Ti2TaSn (space group P4/mmm), (110) surface, 7.2 Å film by WC => WF 4.49 eV
YMn2Si (space group R3m) by MACE-MPA-0 (machine-learned potential) => lowest Γ-point phonon frequency excluding acoustic modes (imaginary reported as negative) 133.2 cm⁻¹
BiAuSrSe3 (1 1 0) surface (space group P2_1/m, #11), 10.8 Å film by HISS (remark: doubtful: it includes the strain energy of another functional's geometry) => surface energy per unit area 0.55 J/m²
6R-TaS2 (space group R3m, #160), I dopant on a S site (I_S) (site 1 of 4), 25% I by r2SCAN-L => density of states N(E) averaged over approximately E_F ± 0.4 eV 0.565 states/eV per atom
VNa3Br6 (1 0 0) surface (space group C2, #5), 6.7 Å film by r2SCAN => magnetic moment per atom 0.20 μB per atom
PdAu2Zn6 (space group C2/m), (100) surface, 8.3 Å film by PET-MAD-S 1.6 (machine-learned potential) => surface energy per unit area 1.15 J/m²
LiAuAgPO4 (space group I-4, #82) by HSE06 => theoretical band gap E_g 1.74 eV
RuTi2Sr3O9 (space group Cmmm, #65) by MS1 => density of states N(E) averaged over approximately E_F ± 0.4 eV 0.126 states/eV per atom, electron spin polarization in an energy window around E_F -67.83 %, highest spin moment of any atom 1.404 Bohr magnetons
Al2SiSe (space group I-42d) by DSH => theoretical widest band gap in the vicinity of the Fermi level 1.950 eV, theoretical highest occupied to lowest unoccupied eigenvalue gap 1.950 eV
Co2Mn (0 0 1) surface (space group Cmcm, #63), 9.7 Å film by LDA (remark: doubtful) => WF 5.50 eV
MnGaGe (space group P4/nmm), Cu substituting for Ge, 1 in 8 by rVV10 => density of states N(E) averaged over approximately E_F ± 0.4 eV 0.413 states/eV per atom, electron spin polarization in an energy window around E_F -23.64 %, highest spin moment of any atom 1.959 Bohr magnetons
HfZr12Zn3 (space group P4/mmm), neutral C interstitial, 32-atom cell, from the pure elements by HSE06 (remark: doubtful: it includes the strain energy of another functional's geometry) => defect formation energy -1.73 eV